Simulation summary

According to LDA, a neutral Va_Li center in antifluorite Li₂S (sulfur-rich, 48 atoms/cell) (remark: doubtful: it includes the strain energy of another functional's geometry) has a formation energy of 1.33 eV. At the r2SCAN+rVV10 level, a neutral Ta-on-Fe antisite in Ta6VFe in I4/mmm (32-atom cell, from the pure elements) (remark: doubtful: it includes the strain energy of another functional's geometry) shows a formation energy of 0.14 eV. According to PET-OMat-S (machine-learned potential), a (110) slab of tetragonal ZrTi₂V₂N₅ in I4/mmm, #139 (slab thickness = 8.5 Å) has a specific surface energy of 0.85 J m-2. According to r2SCAN, a neutral Va_Si center (next to 3 Zn) in hexagonal La₂AuZnSi₂ in P-6m2, #187 (supercell of 24 atoms) has a mean outward relaxation of the nearest neighbours around the defect of 0.068 angstrom and a largest host-atom relaxation distance of 0.068 angstrom. At the optPBE-vdW level, the (100) surface of Ba2Cu4Zn5 in C2/m (5.1 Å film) shows a DOS near EF (about ±0.2 eV) of 0.611 states/eV per atom. At the PBEsol level, a Ge_Ga center (site 1 of 6) in rhombohedral InGa₆P₃As₄ in R3m, #160 (1 out of 18) (remark: doubtful: it relaxed to a cell whose proportions differ from the given one's by over 8%) shows a M_tot per cell of 0.374 μ_B and a highest spin moment of any atom of 0.055 μ_B. According to r2SCAN, tetragonal PrAgSb₂ in P4/nmm, #129 has a net magnetic moment μ of 0.51 μB per atom. According to PBEsol, a (100) slab of orthorhombic ordered CdS₀.₂Se₀.₈ in Immm, #71 (slab thickness = 7.9 Å) has a specific surface energy of 0.54 J m-2. According to r2SCAN+rVV10, a (110) slab of monoclinic Hf₆N₅ in C2/m, #12 (slab thickness = 13.7 Å) has a DOS near EF (about ±0.2 eV) of 0.393 states/eV per atom. According to r2SCAN+D3(BJ), a sheet of MoSSe in Pmma (1 layer) has a VBM depth below vacuum of 5.80 eV. At the r2SCAN+rVV10 level, a (010) slab of monoclinic Ge₂Sb₂SeTe₄ in Cm, #8 (slab thickness = 11.8 Å) shows a VBM depth below vacuum of 4.82 eV. At the PBEsol level, the (001) surface of ScRhAs in Pnma (3.7 Å film) shows a work function φ of 3.20 eV. According to HSE03, a neutral P_Ru center in monoclinic CoRuP₂ in P2₁/m, #11 (supercell of 32 atoms) has a DOS near EF (about ±0.4 eV) of 0.348 states/eV per atom. At the PBEsol level, rhombohedral HgGe₂S₂ in R-3m, #166 shows an enthalpy of formation of -0.20 eV atom⁻¹. According to HSE06, AlPSSe3 in P1 has a theoretical largest gap near EF of 2.568 eV and a theoretical ε(lowest unoccupied) − ε(highest occupied) of 2.568 eV. According to r2SCAN, the (101) surface of Cu2ZnI4 in I-42m (5.3 Å film) has a specific surface energy of 0.12 J m-2. At the LDA level, a P_As center in monoclinic Sc₄SiAsS₂ in P2/m, #10 (1 out of 4) shows a DOS near EF (about ±0.4 eV) of 0.301 states/eV per atom. According to PBEsol+U, the (0001) surface of Li2NiO2 in P-3m1 (9.9 Å film) has a VBM depth below vacuum of 3.05 eV. At the PBEsol level, a (110) slab of tetragonal CrNi₅ in P4/mmm, #123 (slab thickness = 6.9 Å) (remark: doubtful) shows an average nearest-neighbor distance of 2.388 angstrom, a height difference between the highest and lowest nuclei in the film of 5.106 angstrom and a shortest interatomic distance of 2.335 angstrom. At the HSE06 level, a neutral Va_Pt center in cubic PtZn₃ in Pm-3m, #221 (supercell of 32 atoms) shows a DOS near EF (about ±0.4 eV) of 0.257 states/eV per atom. At the r2SCAN level, rhombohedral Ga₅Al₂Sb₇ in R3m, #160 shows an a-axis lattice constant of 4.347 angstrom and a c of 74.48 angstrom. According to r2SCAN, rhombohedral NaZr₂AsTe₂ in R-3m, #166 has an a-axis lattice constant of 4.020 angstrom and a c of 32.51 angstrom. At the HSE06 level, a (11-20) slab of trigonal Ca₃N₂ in P-3m1, #164 (slab thickness = 9.6 Å) shows an average nearest-neighbor distance of 2.314 angstrom, a height difference between the highest and lowest nuclei in the film of 8.109 angstrom and a shortest interatomic distance of 2.254 angstrom. According to optB88-vdW, A15 Mo₃Ir has a DOS near EF (about ±0.4 eV) of 1.118 states/eV per atom.